Within HSE06, the F(i)–F(i) center in 4H-carborundum (in its lowest form at each charge) (remark: not checked against measurements) is found to have an Ω_rel at q = 0 of 16.8 Å³, a formation energy sensitivity to equibiaxial tensile strain in the (001) plane for the defect with charge 0, ∂E_form/∂ε of -528 meV/%, a minimum ∂E_form/∂ε over orientations, uniaxial tension along [100] with lateral relaxation, charge state 0 of -277 meV/% and a highest slope of formation energy vs. tensile strain among defect orientations, uniaxial stress along [100], charge 0 of -84 meV/%.